{"compound": "one In atom adsorbed on Si(111) with each topmost Si atom capped by a single F", "method": "rev-vdW-DF2", "remark": "the same calculation in r2SCAN+rVV10 missed its lab check on barriers; an idealized termination", "ΔE_hop, easy direction [eV]": 0.096}